amorphous-phase InGaZnO₄, Zn atom (bonded to 4 O; 3.85 Å from the defect) at an O vacancy (charge +2; the missing O was bonded to 1 In, 1 Ga and 1 Zn; nearest metals Ga at 2.1 Å, Zn at 2.1 Å, In at 2.5 Å, Ga at 3.0 Å and Zn at 3.4 Å)
functional: r2SCAN
remark: such values missed their lab check; a learned potential made the glass
nuclear quadrupole coupling constant C_Q of ⁶⁷Zn: 19.4 MHz
asymmetry parameter of the nuclear quadrupole interaction: 0.77